Calculated properties

* CaMg5As4 (P-3m1), (11-20) surface, 8.6 Å film: PBEsol+D3(BJ) electron affinity 3.57 eV
* CaMnCl4 (P2/m), nanosheet, 1 layer: BEEF-vdW electron affinity 4.61 eV
* RaPo (Fm-3m), (001) surface, 14.6 Å film: HSE06 electron affinity 2.30 eV
* Hf2N2O (C2/m), (100) surface, 17.7 Å film: HSEsol electron affinity 2.61 eV
* V2Se3 (P-1), (110) facet, 8.0 Å film: HSE06 (remark: not the ground state; doubtful: this k-mesh is coarse for a metal) electron affinity 4.55 eV
* Na5HCl4 (R-3m), (11-20) facet, 5.8 Å film: PBEsol+D3 electron affinity 1.34 eV
* ZnTe (Pmmn), (010) surface, 13.2 Å film: HSEsol electron affinity 3.34 eV; vs experiment: ZnTe (cubic, F-43m): electron affinity 3.5 eV
* Hf3N4 (C2/m), (001) facet, 16.2 Å film: r2SCAN+rVV10 electron affinity 4.10 eV
* MgYCuP2 (P3m1), (11-20) facet, 4.0 Å film: PBEsol electron affinity 3.02 eV
* Sr2ZnO2I2 (I4/mmm), nanosheet, 1 layer: EV93 electron affinity 2.92 eV
* KMnCl3 (P4/mbm), (100) facet, 3.4 Å film: r2SCAN (remark: not the ground state) electron affinity 3.00 eV
* In3AlN2As2 (Cm), (010) surface, 7.3 Å film: PBEsol electron affinity 4.58 eV
* YbBr2 (Pnnm), (001) facet, 10.6 Å film: r2SCAN+D4 (remark: 4f levels left out) electron affinity 1.92 eV
* Ba2VO4 (I4/mmm), (001) facet, 6.6 Å film: r2SCAN electron affinity 0.66 eV
* VSn2S5Se (Cm), nanosheet, 1 layer: MGGAC (remark: doubtful) electron affinity 6.51 eV
* HgGaSbTe (R3m), (11-20) facet, 11.1 Å film: N12-SX electron affinity 3.70 eV